Crystal; Space group; Case; Method; Result
AsBaBiZn; I4/mmm; -; r2SCAN+rVV10; "elastic shear modulus 29 GPa; tensile modulus 72 GPa"
RbS₂Sb; P1̄; -; r2SCAN+rVV10; bulk elastic modulus 22 GPa
N₃TaTh; Pnma; (100)-oriented surface; r2SCAN; surface energy 1.5 J m-2
KGeON; Pca21; -; HSE06; theoretical band-gap energy 4.4 eV